Computed values

Crystal	Space group	System	Functional	Remark	Result
low-density a-InGaZnO4 (ρ = 5.24 g/cm³)	-	In atom (bonded to 5 O; 3.88 Å from the defect) at interstitial H (charge +1; as a hydroxyl; nearest metals Zn at 2.4 Å, Zn at 2.5 Å, In at 2.7 Å, Ga at 3.5 Å and In at 3.6 Å)	LAK on r²SCAN geometries	such values missed their lab check, which had only other elements; a learned potential made the glass	quadrupole coupling C_Q of ¹¹⁵In 129 MHz
bare W(110)	-	MoCl5 adsorbed on a full inhibitor layer of ethanol (bound by EtOH → C2H5O* + ½ H2; 6.7 per nm²), less one molecule per cell,, 1.48 nm² cell, gas at 10 Pa	transition-state theory on r²SCAN+rVV10	not checked against measurements; each molecule is taken to wait as the bound ion; it binds more strongly between the inhibitors; the adsorbed precursor is ionized, so this holds only at about one per cell; the reference layer relaxed to a lower form; with estimated vibrations	log10 of the equilibrium fractional coverage by the intact molecule, ignoring reactions (400 °C) 0.0
the gas-phase dissociative ionization e⁻ + TiF2(NH2) → TiF2⁺ + NH2 + 2 e⁻	-	-	PBE0-D3(BJ)//ωB97X-D3(BJ)	not checked against measurements	thermochemical threshold energy at 0 K 11.92 eV
hydroxylated m-ZrO2(-111) with 4.5 × 10¹⁴ bridging OH/cm²	-	reaction Ru(tmm)(CO)3 → Ru(tmm)(CO)2* + CO (Ru(tmm)(CO)3 = tricarbonyl(trimethylenemethane)ruthenium) at a full inhibitor layer of acetic acid (bound by AcOH + OH* → C2H3O2* + H2O; 4.5 per nm²), less one molecule per cell,, at a gas pressure of 10 Pa, in a 1.33 nm² simulation cell	transition-state theory on r²SCAN+rVV10	not checked against measurements; no saddle was found; the products lie above the transition state; with estimated vibrations	log10 of the net rate per site in s⁻¹, ignoring competing reactions (150 °C) -13.4; log10 of the net rate per site in s⁻¹, ignoring competing reactions (250 °C) -10.8; log10 of the net rate per site in s⁻¹, ignoring competing reactions (350 °C) -9.0
GeSi3	P-4m2	interstitial Fe, an ordered alloy	DFT-r2SCAN	may be far off, from a poor partition	Bader charge of the Fe atom (defect charge +1) 0.42 e; Bader charge of the Fe atom (defect charge 0) 0.22 e
CH2C(CH2)NH2_ad → CH2C(CH2)NH_ad + H_ad on δ-Ni2Si (100) (Ni-terminated, axes b < a < c)	-	-	harmonic transition-state theory on RPBE//rev-vdW-DF2	-	log10 of the forward rate constant in s⁻¹ (200 °C) 0.9; log10 of the forward rate constant in s⁻¹ (300 °C) 3.1; log10 of the forward rate constant in s⁻¹ (400 °C) 4.6; log10 of the backward rate constant in s⁻¹ (300 °C, per site at unit coverages) 6.2
OH-terminated amorphous SiO2 (4.1 OH nm⁻²)	-	reaction O-[C4H12NSi]* + AlMe2(OiPr) → O-AlMe(OiPr)* + [C4H12NSi]Me (AlMe2(OiPr) = isopropoxodimethylaluminium) at a full inhibitor layer of bis(dimethylamino)dimethylsilane (bound by SiMe2(NMe2)2 + H* → SiC4H12N* + C2H7N; 2.1 per nm²), less one molecule per cell,, at a gas pressure of 10 Pa, in a 1.45 nm² simulation cell	transition-state theory on rev-vdW-DF2//r²SCAN+rVV10	not checked against measurements; one patch of a glass that a learned potential made; the reference layer relaxed to a lower form; the slab has a lower form; with estimated vibrations	log10 of the rate constant of the reaction from the adsorbed state in s⁻¹ (250 °C) -9.3
reaction NbCl5(CO)(g) + e⁻ → NbCl4(CO)⁻(g) + Cl(g)	-	-	ωB97M-V//ωB97X-D3(BJ)	not checked against measurements	thermochemical threshold energy at 0 K -0.36 eV